Simulation summary

## β-Ga2O3 (C2/m), Ca on Ga's site next to Sn on Ga's site, charge +1, spin 1/2, on the Ga site with 6 O at a mean 2.00 Å and the Ga site with 6 O at a mean 2.00 Å, about C1 symmetry, nucleus: Ga with 4 O at 1.81 to 1.90 Å, 1.9 Å from the atom with the most spin
r2SCAN on HSE06 geometries results
nuclear quadrupole coupling constant (NQCC) of gallium-69: 31.9 MHz
local spin population from Voronoi analysis: -0.006 electrons

## wurtzite gallium nitride (P6₃mc, hexagonal), Ca atom occupying a Ga lattice site complexed with a Sn atom occupying a Ga lattice site, charge +1, spin 1/2, about C1 symmetry, nucleus: Ga with 4 N at 1.92 to 1.95 Å, 1.95 Å from the atom with the most spin
PBEsol on HSE06 geometries results
nuclear quadrupole coupling constant (NQCC) of gallium-69: 12.9 MHz
local spin population from Voronoi analysis: -0.002 electrons

## monoclinic IGZO (P2/m, monoclinic), Li atom occupying a Zn lattice site complexed with a Mg atom occupying a Zn lattice site, Ga and Zn ordered in rows, charge +1, spin 1, about Cs symmetry, nucleus: Ga with 4 O at 1.84 to 1.87 Å, 2.67 Å from the atom with the most spin, mean of 2 alike
r2SCAN on HSE06 geometries results
nuclear quadrupole coupling constant (NQCC) of gallium-69: 10.4 MHz
local spin population from Voronoi analysis: -0.004 electrons